Computed values

amorphous oxide of In and Ga in the atomic ratio 1:1, O atom (bonded to 1 In and 2 Ga at 1.86 to 2.03 Å), undefected host, quenched structure no. 8 by DFT (r2SCAN) (remark: such values missed their lab check; a learned potential made the glass) => nuclear quadrupole coupling constant C_Q of ¹⁷O 4.20 MHz, η_Q 0.17
amorphous oxide of Ga and Zn in the atomic ratio 2:1, O atom (bonded to 3 Ga at 1.84 to 1.95 Å) (the lower in coupling of 2 such), undefected host, quenched structure no. 4 by DFT (r2SCAN) (remark: such values missed their lab check; a learned potential made the glass) => nuclear quadrupole coupling constant C_Q of ¹⁷O 5.58 MHz, η_Q 0.83
amorphous In-Ga-Zn-O (In:Ga:Zn = 2:3:1), O atom (bonded to 2 In, 1 Ga and 1 Zn at 1.95 to 2.34 Å), undefected host, quenched structure no. 7 by DFT (r2SCAN) (remark: such values missed their lab check; a learned potential made the glass) => nuclear quadrupole coupling constant C_Q of ¹⁷O 2.81 MHz, η_Q 0.62
amorphous oxide of In and Ga in the atomic ratio 1:5, O atom (bonded to 3 Ga; 2.67 Å from the defect) at an O vacancy holding two H (charge 0; as two H on metals; the missing O was bonded to 3 Ga; nearest metals Ga at 1.9 Å, Ga at 2.0 Å, Ga at 2.1 Å, Ga at 3.7 Å and Ga at 3.9 Å) by DFT (r2SCAN) (remark: such values missed their lab check; a learned potential made the glass) => nuclear quadrupole coupling constant C_Q of ¹⁷O 5.56 MHz, η_Q 0.13
amorphous Ga-Zn oxide (Ga:Zn = 5:1), O atom (bonded to 3 Ga; 3.93 Å from the defect) at interstitial H (charge -1; as a hydroxyl; nearest metals Ga at 2.4 Å, Ga at 2.6 Å, Zn at 2.6 Å, Ga at 2.7 Å and Zn at 2.9 Å) by DFT (r2SCAN) (remark: such values missed their lab check; a learned potential made the glass; metals trap two of the electrons; includes a lasting rearrangement of the glass) => nuclear quadrupole coupling constant C_Q of ¹⁷O 2.30 MHz, η_Q 0.84
amorphous In-Ga-Zn-O (In:Ga:Zn = 1:3:2), O atom (bonded to 1 Ga and 2 Zn at 1.82 to 1.99 Å) (the lower in coupling of 2 such), undefected host, quenched structure no. 6 by HSE06 on r²SCAN geometries (remark: such values missed their lab check; a learned potential made the glass) => nuclear quadrupole coupling constant C_Q of ¹⁷O 4.32 MHz
amorphous In-Ga-Zn-O (In:Ga:Zn = 1:4:1), O atom (bonded to 3 Ga at 1.84 to 1.90 Å), undefected host, quenched structure no. 3 by HSE06 on r²SCAN geometries (remark: such values missed their lab check; a learned potential made the glass; the sign means little, as η is near 1) => nuclear quadrupole coupling constant C_Q of ¹⁷O 5.12 MHz
amorphous oxide of Ga and Zn in the atomic ratio 1:2, O atom (bonded to 4 Zn at 1.93 to 2.03 Å), undefected host, quenched structure no. 5 by HSE06 on r²SCAN geometries (remark: such values missed their lab check; a learned potential made the glass) => nuclear quadrupole coupling constant C_Q of ¹⁷O 1.85 MHz
amorphous oxide of In and Ga in the atomic ratio 1:2, O atom (bonded to 3 Ga; 3.95 Å from the defect) at interstitial H (charge -1; as H on metal; nearest metals Ga at 1.6 Å, In at 2.5 Å, Ga at 2.7 Å, Ga at 2.8 Å and In at 3.5 Å) by HSE06 on r²SCAN geometries (remark: such values missed their lab check; a learned potential made the glass; usually not the lowest form at this charge; includes a lasting rearrangement of the glass) => nuclear quadrupole coupling constant C_Q of ¹⁷O 4.33 MHz
amorphous In-Ga-Zn oxide (In:Ga:Zn = 10:1:1), O atom (bonded to 4 In; 3.42 Å from the defect) at an O vacancy with one H 2.6 Å away (charge -1; as H on metal; the missing O was bonded to 3 In; the metals nearest to the vacant site are In at 1.9 Å, In at 2.2 Å, In at 2.3 Å, In at 2.9 Å and Zn at 3.2 Å) by DFT (r2SCAN) (remark: such values missed their lab check; a learned potential made the glass; it may ionize in a larger cell; metals trap two of the electrons, and in HSE06 such forms are almost never as stable as charge +1) => nuclear quadrupole coupling constant C_Q of ¹⁷O 2.70 MHz, η_Q 0.84
amorphous In-Ga-Zn-O (In:Ga:Zn = 2:1:1), O atom (bonded to 1 In, 1 Ga and 1 Zn; 2.49 Å from the defect) at interstitial H (charge -1; as a hydroxyl; nearest metals Ga at 2.4 Å, In at 2.5 Å, Ga at 2.7 Å, Zn at 2.7 Å and In at 2.7 Å) by LAK on r²SCAN geometries (remark: such values missed their lab check; a learned potential made the glass; metals trap two of the electrons, and in HSE06 such forms are almost never as stable as charge +1; includes a lasting rearrangement of the glass) => nuclear quadrupole coupling constant C_Q of ¹⁷O 5.08 MHz
amorphous In-Ga-Zn-O (In:Ga:Zn = 2:1:3), O atom (of a hydroxyl; neighbours Zn at 2.05 Å (which has 4 O), Zn at 2.13 Å (4 O), In at 2.29 Å (6 O); H at 0.967 Å; 0.97 Å from the defect) at interstitial H (charge -1; as a hydroxyl; nearest metals Zn at 2.5 Å, Zn at 2.6 Å, In at 2.8 Å, Ga at 3.0 Å and In at 3.2 Å) by HSE06 on r²SCAN geometries (remark: such values missed their lab check; a learned potential made the glass; it may ionize in a larger cell; metals trap two of the electrons, and in HSE06 such forms are almost never as stable as charge +1; includes a lasting rearrangement of the glass) => nuclear quadrupole coupling constant C_Q of ¹⁷O -6.61 MHz, η_Q 0.28
amorphous Ga-Zn oxide (Ga:Zn = 1:1), O atom (bonded to 2 Ga and 1 Zn; 2.93 Å from the defect) at an O vacancy holding two H (charge +2; as one H on metal and a hydroxyl; the missing O was bonded to 2 Ga and 1 Zn; nearest metals Ga at 1.8 Å, Zn at 2.2 Å, Ga at 2.9 Å, Zn at 3.1 Å and Ga at 3.2 Å) by DFT (r2SCAN) (remark: such values missed their lab check; a learned potential made the glass) => nuclear quadrupole coupling constant C_Q of ¹⁷O 5.04 MHz, η_Q 0.49
amorphous In-Ga-Zn oxide (In:Ga:Zn = 5:1:6), O atom (bonded to 1 In, 1 Ga and 1 Zn; 3.81 Å from the defect) at an O vacancy with one H 2.7 Å away (charge -1; as H on metal; the missing O was bonded to 2 In and 2 Zn; the metals nearest to the vacant site are In at 1.7 Å, Zn at 1.9 Å, In at 2.0 Å, Zn at 2.7 Å and Ga at 3.6 Å) by DFT (r2SCAN) (remark: such values missed their lab check; a learned potential made the glass; it may ionize in a larger cell; metals trap two of the electrons, and in HSE06 such forms are almost never as stable as charge +1) => nuclear quadrupole coupling constant C_Q of ¹⁷O 4.22 MHz, η_Q 0.52
amorphous oxide of In and Zn in the atomic ratio 1:2, O atom (neighbours Zn at 1.96 Å (which has 4 O), Zn at 2.09 Å (4 O), Zn at 2.10 Å (4 O), In at 2.21 Å (5 O); 3.03 Å from the defect) at an O vacancy (charge +2; the missing O was bonded to 4 Zn; nearest metals Zn at 2.0 Å, Zn at 2.4 Å, Zn at 2.8 Å, Zn at 2.8 Å and Zn at 3.1 Å) by LAK on r²SCAN geometries (remark: such values missed their lab check; a learned potential made the glass; includes a lasting rearrangement of the glass) => nuclear quadrupole coupling constant C_Q of ¹⁷O 2.80 MHz, η_Q 0.42
amorphous In-Ga-Zn oxide (In:Ga:Zn = 4:1:1), O atom (bonded to 3 In; 3.66 Å from the defect) at an O vacancy (charge +2; the missing O was bonded to 4 In; nearest metals In at 2.0 Å, In at 2.3 Å, In at 2.5 Å, In at 2.6 Å and In at 3.1 Å) by LAK on r²SCAN geometries (remark: such values missed their lab check; a learned potential made the glass; includes a lasting rearrangement of the glass) => nuclear quadrupole coupling constant C_Q of ¹⁷O 2.34 MHz
a-InGaZnO4 (cooling rate 270 K/ps), O atom (bonded to 2 Ga and 1 Zn; 2.48 Å from the defect) at an O vacancy with one H 2.1 Å away (charge -1; as H on metal; the missing O was bonded to 1 Ga and 3 Zn; the metals nearest to the vacant site are Ga at 1.7 Å, Zn at 1.8 Å, Zn at 2.0 Å, Zn at 2.6 Å and Zn at 2.7 Å) by HSE06 on r²SCAN geometries (remark: such values missed their lab check; a learned potential made the glass; it may ionize in a larger cell; metals trap two of the electrons, and in HSE06 such forms are almost never as stable as charge +1; includes a lasting rearrangement of the glass) => nuclear quadrupole coupling constant C_Q of ¹⁷O 5.59 MHz
amorphous In-Zn oxide (In:Zn = 5:1), O atom (bonded to 3 In; 3.00 Å from the defect) at an O vacancy (charge +2; the missing O was bonded to 4 In; nearest metals In at 2.4 Å, In at 2.4 Å, In at 2.6 Å, In at 2.7 Å and In at 3.6 Å) by DFT (r2SCAN) (remark: such values missed their lab check; a learned potential made the glass) => nuclear quadrupole coupling constant C_Q of ¹⁷O 4.20 MHz, η_Q 0.81
amorphous In-Ga oxide (In:Ga = 2:1), O atom (bonded to 2 In and 1 Ga; 3.09 Å from the defect) at interstitial H (charge -1; as H on metal; nearest metals In at 1.8 Å, In at 2.3 Å, Ga at 2.5 Å, In at 3.2 Å and Ga at 3.5 Å) by LAK on r²SCAN geometries (remark: such values missed their lab check; a learned potential made the glass; usually not the lowest form at this charge) => nuclear quadrupole coupling constant C_Q of ¹⁷O 4.47 MHz
amorphous In-Ga-Zn-O (In:Ga:Zn = 2:1:2), O atom (bonded to 1 In and 3 Zn; 3.92 Å from the defect) at interstitial H (charge -1; as a hydroxyl; nearest metals Zn at 2.4 Å, In at 2.5 Å, Zn at 2.6 Å, Zn at 3.0 Å and In at 3.0 Å) by HSE06 on r²SCAN geometries (remark: such values missed their lab check; a learned potential made the glass; it may ionize in a larger cell; metals trap two of the electrons, and in HSE06 such forms are almost never as stable as charge +1; includes a lasting rearrangement of the glass) => nuclear quadrupole coupling constant C_Q of ¹⁷O -1.17 MHz
amorphous oxide of In and Zn in the atomic ratio 2:1, O atom (bonded to 3 In and 1 Zn; 3.20 Å from the defect) at an O vacancy (charge 0; the missing O was bonded to 3 In and 1 Zn; nearest metals In at 1.7 Å, In at 2.2 Å, Zn at 2.3 Å, In at 2.7 Å and Zn at 3.4 Å) by LAK on r²SCAN geometries (remark: such values missed their lab check; a learned potential made the glass; it may ionize in a larger cell) => nuclear quadrupole coupling constant C_Q of ¹⁷O -2.14 MHz
amorphous Ga-Zn oxide (Ga:Zn = 1:5), O atom (bonded to 1 Ga and 3 Zn; 3.22 Å from the defect) at interstitial H (charge -1; as a hydroxyl; nearest metals Zn at 2.3 Å, Zn at 2.5 Å, Zn at 2.8 Å, Zn at 3.0 Å and Zn at 3.4 Å) by HSE06 on r²SCAN geometries (remark: such values missed their lab check; a learned potential made the glass; metals trap two of the electrons, and in HSE06 such forms are almost never as stable as charge +1; includes a lasting rearrangement of the glass) => nuclear quadrupole coupling constant C_Q of ¹⁷O 1.37 MHz
amorphous In-Ga-Zn-O (In:Ga:Zn = 3:1:1), O atom (bonded to 4 In; 3.75 Å from the defect) at interstitial H (charge -1; as a hydroxyl; nearest metals Ga at 2.5 Å, In at 2.6 Å, In at 2.6 Å, Ga at 2.6 Å and In at 3.1 Å) by DFT (r2SCAN) (remark: such values missed their lab check; a learned potential made the glass; metals trap two of the electrons, and in HSE06 such forms are almost never as stable as charge +1) => nuclear quadrupole coupling constant C_Q of ¹⁷O 3.36 MHz, η_Q 0.45
amorphous In-Ga-Zn-O (In:Ga:Zn = 1:2:1), O atom (bonded to 2 Ga and 1 Zn; 3.23 Å from the defect) at an O vacancy (charge +2; the missing O was bonded to 2 Ga and 1 Zn; nearest metals Ga at 2.5 Å, Zn at 2.7 Å, Ga at 2.7 Å, Ga at 2.9 Å and Ga at 3.1 Å) by HSE06 on r²SCAN geometries (remark: such values missed their lab check; a learned potential made the glass) => nuclear quadrupole coupling constant C_Q of ¹⁷O 5.62 MHz
amorphous In-Ga-Zn-O (In:Ga:Zn = 1:1:4), O atom (bonded to 1 In and 2 Ga; to 1 In, 1 Ga and 1 Zn without the defect; 3.71 Å from the defect) at interstitial H (charge -1; as a hydroxyl; nearest metals Ga at 2.4 Å, Ga at 2.6 Å, Ga at 2.6 Å, Zn at 2.7 Å and Zn at 2.8 Å) by HSE06 on r²SCAN geometries (remark: such values missed their lab check; a learned potential made the glass; it may ionize in a larger cell; metals trap two of the electrons, and in HSE06 such forms are almost never as stable as charge +1; includes a lasting rearrangement of the glass) => nuclear quadrupole coupling constant C_Q of ¹⁷O -3.86 MHz
amorphous In-Zn oxide (In:Zn = 1:3), O atom (neighbours Zn at 1.90 Å (which has 3 O), Zn at 2.01 Å (4 O), Zn at 2.02 Å (4 O), Zn at 2.04 Å (4 O); 2.41 Å from the defect) at an O vacancy (charge +2; the missing O was bonded to 4 Zn; nearest metals Zn at 1.9 Å, Zn at 2.1 Å, Zn at 2.4 Å, Zn at 2.9 Å and Zn at 2.9 Å) by LAK on r²SCAN geometries (remark: such values missed their lab check; a learned potential made the glass) => nuclear quadrupole coupling constant C_Q of ¹⁷O -2.40 MHz, η_Q 0.64
amorphous Ga2O3, O atom (bonded to 3 Ga; 3.91 Å from the defect) at interstitial H (charge -1; as a hydroxyl; nearest metals Ga at 2.5 Å, Ga at 2.5 Å, Ga at 2.8 Å, Ga at 2.9 Å and Ga at 3.1 Å) by DFT (r2SCAN) (remark: such values missed their lab check; a learned potential made the glass; metals trap two of the electrons) => nuclear quadrupole coupling constant C_Q of ¹⁷O 3.78 MHz, η_Q 0.74
amorphous In-Ga-Zn-O (In:Ga:Zn = 3:1:2), O atom (bonded to 1 In, 1 Ga and 2 Zn; to 1 In, 1 Ga and 1 Zn without the defect; 3.69 Å from the defect) at an O vacancy holding one H (charge -1; as H on metal; the missing O was bonded to 1 In and 2 Zn; nearest metals Zn at 1.8 Å, In at 1.9 Å, Zn at 1.9 Å, In at 3.1 Å and Ga at 3.5 Å) by DFT (r2SCAN) (remark: such values missed their lab check; a learned potential made the glass; it may ionize in a larger cell; metals trap two of the electrons, and in HSE06 such forms are almost never as stable as charge +1) => nuclear quadrupole coupling constant C_Q of ¹⁷O 3.99 MHz, η_Q 0.51
amorphous oxide of In and Ga in the atomic ratio 3:1, O atom (bonded to 3 In and 1 Ga; 2.64 Å from the defect) at interstitial H (charge -1; as H on metal; nearest metals Ga at 1.6 Å, Ga at 2.9 Å, In at 2.9 Å, In at 3.0 Å and Ga at 3.2 Å) by HSE06 on r²SCAN geometries (remark: such values missed their lab check; a learned potential made the glass; usually not the lowest form at this charge) => nuclear quadrupole coupling constant C_Q of ¹⁷O 1.63 MHz
amorphous In-Ga-Zn-O (In:Ga:Zn = 3:2:1), O atom (bonded to 1 In and 2 Ga; 2.39 Å from the defect) at an O vacancy (charge +2; the missing O was bonded to 1 In and 2 Ga; nearest metals Ga at 1.7 Å, In at 2.3 Å, Ga at 2.9 Å, Ga at 3.0 Å and In at 3.5 Å) by LAK on r²SCAN geometries (remark: such values missed their lab check; a learned potential made the glass) => nuclear quadrupole coupling constant C_Q of ¹⁷O 4.56 MHz
amorphous In-Ga-Zn-O (In:Ga:Zn = 1:3:6), O atom (of a hydroxyl; neighbours Ga at 1.93 Å (which has 4 O), Zn at 2.09 Å (4 O); H at 0.971 Å; 0.97 Å from the defect) at interstitial H (charge +1; as a hydroxyl; nearest metals Ga at 2.5 Å, Zn at 2.6 Å, In at 3.0 Å, Zn at 3.0 Å and Zn at 3.1 Å) by DFT (r2SCAN) (remark: such values missed their lab check; a learned potential made the glass) => nuclear quadrupole coupling constant C_Q of ¹⁷O -6.23 MHz, η_Q 0.59